an isolated pair of neutral K and Bi atoms, lowest electronic state found, relative to the separate atoms; scalar-relativistic LDA (remark: not checked against measurements; lacks spin-orbit coupling, which matters here); energy relative to the separated atoms at R = 3 Å: -1.410 eV
(2×1)-reconstructed Si(100) surface with each dimer capped by one NH2 and one H and all NH2 on the same side of the row, band of the symmetric N-H stretch of NH2 bonded to Si (4 modes per cell) at the reacting site before the step N-H* + MoO2Cl2 → N-MoO2Cl* + HCl, 1.2 nm² cell; GGA-PBEsol (remark: not checked against measurements; rough, from few k-points); absolute IR intensity A per cell (E ∥ surface, both directions summed): 30 km/mol
SiO2 on Si0.75Ge0.25(110) pseudomorphic to Si, Si atom (bonded to 1 H at 1.48 Å and 3 Si at 2.34 to 2.35 Å; 0.7 Å into the Si0.75Ge0.25 from the interface) in a stack; HSE (remark: one small model of the interface); net charge on Si from ground-state IAO population analysis: 0.01 e
amorphous multicomponent oxide with In, Ga and Zn cations in a mole ratio of 1:3:2, Ga atom (bonded to 5 O at 1.86 to 2.05 Å), defect-free, quenched sample 2; LAK on r2SCAN geometries (remark: such values missed their lab check; a learned potential made the glass); nuclear quadrupole coupling constant C_Q of ⁷¹Ga: 27.0 MHz
a-SiO2 with an OH site density of 4.1 sites/nm², reaction [C2H3O2]* + Ru(chd)(CO)3 → [C2H3O2]Ru(chd)(CO)2* + CO (Ru(chd)(CO)3 = tricarbonyl(1,3-cyclohexadiene)ruthenium) at a full inhibitor layer of acetic acid (bound by AcOH + OH* → C2H3O2* + H2O; 3.4 per nm²), less one molecule per cell,, 1.45 nm² cell, gas at 10 Pa; transition-state theory on rev-vdW-DF2//r2SCAN+rVV10 (remark: not checked against measurements; from a constrained structure, not a true saddle; one patch of a glass that a learned potential made; the slab has a lower form; with estimated vibrations); decadic logarithm of the rate coefficient in s⁻¹ for reaction out of the adsorbed state at 250 °C: -2.1
TiO2 (structure type: anatase), (001) film strained 50% of the way to the lattice of LaNiO3, space group I41/amd, the ideal anatase cell's axes a ≤ b, single domain at 0 K and fixed strain; r2SCAN+rVV10 with PBEsol's Born charges and ε∞ (remark: this method missed its lab check); avg. static dielectric constant κ: 51.6; through-thickness static relative permittivity: 27.6; static k-value in the a direction: 63.6; static relative permittivity along the b axis: 63.6; ε_c(0): 27.6
Al(Me-amd)Cl2/Al3Sc(111) (Al/Sc termination), Me-amd: N,N'-dimethylacetamidinate; rev-vdW-DF2 (remark: this method missed its lab check on binding energies; a pose with a barely broken bond is lower; some starts fell apart, so it may be short-lived); Gibbs free energy change on adsorption (harmonic) at 200 °C and 10 Pa: 0.04 eV; Gibbs free energy change on adsorption (harmonic) at 300 °C and 10 Pa: 0.35 eV; Gibbs free energy change on adsorption (harmonic) at 400 °C and 10 Pa: 0.65 eV
reaction Ti(N(CH3)2)4* → Ti(CH3NCH2)(N(CH3)2)3* + H* on Si-terminated C54-TiSi2(111) precovered with 8.8 Si per nm², 1.82 nm² cell; optB88-vdW//rev-vdW-DF2 (remark: the same calculation in rev-vdW-DF2 missed its lab check on clean surfaces' barriers; the barrier may be far too high, as the path may not begin at the reactant's lowest pose; the search may have missed a lower arrangement of the layer); activation barrier relative to the adsorbed reactant: 1.20 eV; E_a,app (from the gas-phase reactant): -0.60 eV
gas-phase proton-transfer reaction WCl5 + HI → WCl4I + HCl; CCSD(T)//ωB97X-D3(BJ) (remark: the same calculation in ωB97M-V missed its lab check on activation energies; strong spin-orbit coupling is left out; its basis overbinds saddles with such heavy atoms, so the barrier is probably too low); activation enthalpy at 298 K relative to the separated reactants on the doublet surface: 10.0 kJ/mol
gaseous CrO2(OH)2⁺, doublet, cation of: dihydroxodioxochromium; ωB97X-D3(BJ); minimum center–ligand bond length r(Cr–O): 1.518 Å; max. central atom-ligand distance d(Cr-O): 1.686 Å; O-Cr-O bond angle (min.): 100 degrees; max. bond angle O-Cr-O: 113 degrees
OH* on mixed Ru/Si-terminated RuSi(110) (CsCl structure); rev-vdW-DF2; d(O_ads–Si_surf), shortest: 1.68 Å; d(O–H) in the adsorbate: 0.97 Å
L21 Rh2CuSn, r2SCAN structure; PBEsol + Boltzmann transport with a constant mean free path (remark: the same calculation in r2SCAN missed its lab check); apparent carrier conc. n_Hall at 295 K (from magnitude of avg. R_H): 1.46 ×10²² cm⁻³; μ_H/λ at 295 K (mean free path λ in nm): 3.15 cm2/V·s
gas-phase oxidative addition Rh(EtCp) + H2 → RhH2(EtCp); PW6B95-D3(BJ)//ωB97X-D3(BJ) (remark: the same calculation in ωB97M-V missed its lab check on activation energies; DFT didn't confirm the whole path); enthalpy change from the isolated reactants to the transition state of step 2 of 2 on the S = 1 surface at 298 K: -16.1 kJ/mol
amorphous In-Zn oxide (In:Zn = 1:5), O atom (bonded to 4 Zn; to 5 Zn without the defect; 2.49 Å from the defect) at an O vacancy (charge +2; the missing O was bonded to 4 Zn; nearest metals Zn at 2.1 Å, Zn at 2.5 Å, Zn at 2.6 Å, Zn at 2.7 Å and Zn at 3.7 Å); HSE06 on r2SCAN geometries (remark: such values missed their lab check; a learned potential made the glass; includes a lasting rearrangement of the glass); ¹⁷O quadrupole coupling C_Q (eQV_zz/h): 6.08 MHz
gaseous ZnMe(NSi2H6)⁺, doublet, cation of: (disilylamido)(methyl)zinc; ωB97X-D3(BJ); Hirshfeld charge of the zinc atom: 0.64 e; charge on the methyl ligand from Hirshfeld population analysis: -0.09 e; Hirshfeld charge on the disilylamido ligand: 0.45 e; Hirshfeld spin population on the Zn atom: 0.04; Hirshfeld spin population on the methyl ligand: -0.01; Hirshfeld spin population on the disilylamido ligand: 0.97
Ruddlesden-Popper form of Sr2ZrO4, (001) film at +2% biaxial strain, space group P42/ncm, the ideal Ruddlesden-Popper cell's axes a ≤ b, single domain at 0 K and fixed strain; r2SCAN+rVV10 with PBEsol's Born charges and ε∞ (remark: not checked against measurements); avg. static dielectric constant κ: 23.9; through-thickness static relative permittivity: 13.6; static k-value in the a direction: 29.1; static relative permittivity along the b axis: 29.1; ε_c(0): 13.6
amorphous In-Ga-Zn oxide (In:Ga:Zn = 5:1:3), O atom (bonded to 2 In and 1 Ga at 1.83 to 2.38 Å), defect-free, quenched sample 2; LAK on r2SCAN geometries (remark: such values missed their lab check; a learned potential made the glass); ¹⁷O quadrupole coupling C_Q (eQV_zz/h): 4.25 MHz
amorphous multicomponent oxide with In, Ga and Zn cations in a mole ratio of 3:1:2, O atom (bonded to 4 In; 3.31 Å from the defect) at an O vacancy (charge 0; the missing O was bonded to 3 In and 1 Zn; nearest metals Zn at 1.5 Å, In at 2.0 Å, In at 2.4 Å, In at 2.7 Å and In at 3.4 Å); r²SCAN (remark: such values missed their lab check; a learned potential made the glass; includes a lasting rearrangement of the glass); ¹⁷O quadrupole coupling C_Q (eQV_zz/h): 2.87 MHz; asymmetry parameter η of the electric field gradient tensor: 0.27
clean m-HfO2(001), O atom (bonded to H and C, and to 2 Hf of the surface; donating an H bond to O) of intact adsorbed EtOH, coverage 0.95 per nm²; r2SCAN ΔSCF on r2SCAN+rVV10 geometries (remark: its lab check passed, but had no case like this; the surface is metastable, as it has a lower form; at best metastable, as a reacted form is lower); O 1s XPS peak position on a binding-energy scale zeroed at the adsorbate-free surface's vacuum level and calibrated with one measured line: 539.36 eV; oxygen 1s core-electron binding energy shift (ΔCEBE) from the same level in the substrate: 3.31 eV; initial-state O 1s chemical shift referenced to the substrate signal: 2.23 eV; O 1s final-state shift vs. the substrate line: 1.08 eV
free-standing wurtzite (P6_3mc) ZnO(10-10) slab with 6 cation layers, 2×1 cell, with 2 H2O taken up on each face per 34 Å² cell; one-shot HSE06 on r2SCAN+rVV10 orbitals and geometries (remark: not checked against measurements; sensitive to the arrangement of H); ionization potential change ΔI compared with the bare slab (bulk valence band top to vacuum level, both faces averaged): -0.49 eV
bare Ru(0001), reaction HfCp(NMe2)3 → Hf(C5H5)(NMe2)2* + NMe2* (HfCp(NMe2)3 = (cyclopentadienyl)tris(dimethylamido)hafnium) at a full inhibitor layer of pyridine (bound by pyridine → pyridine*; 2.5 per nm²), 1.57 nm² cell; r2SCAN+rVV10 (remark: the inhibitors move aside, over an unknown barrier); Bader atomic charge of the Ru atom taking part in the reaction, at the transition state: 0.05 e; Bader atomic charge of the Hf atom taking part in the reaction, at the transition state: 2.38 e; Bader atomic charge of the N atom taking part in the reaction, at the transition state: -1.19 e
RhF* → Rh* + F* on Si-precovered Rh(111) (15.9 Si/nm²), 1.01 nm² cell; optB88-vdW//rev-vdW-DF2 (remark: this method puts whole depositions too far uphill); reaction energy relative to isolated adsorbed species, without coadsorbate interactions: -0.68 eV
gold (Au) (Fm-3m), Te substituting for Au at the unstable stacking fault for 1/6[11-2] slip on (111); PBEsol on r2SCAN geometries (remark: not checked against measurements); segregation energy at the site closest to the fault plane (negative = bound): -0.155 eV
diamond (C), nitrogen–vacancy centre (N_{C}–V_{C}), charge -1, spin 1, about C3v symmetry, nucleus: C with 4 C at 1.49 to 1.55 Å, 1.49 Å from the atom with the most spin, mean of 3 alike; HSE; ¹³C isotropic hyperfine parameter a_iso: -10.2 MHz; axial component b of the carbon-13 hyperfine tensor (A∥ = a + 2b): 0.64 MHz; ∫(ρ↑ − ρ↓) dV over the atom's Voronoi cell: -0.007 electrons; l = 0 projected spin population in the atom's PAW sphere: -0.003 electrons; integrated p spin density inside the atomic PAW sphere: -0.013 electrons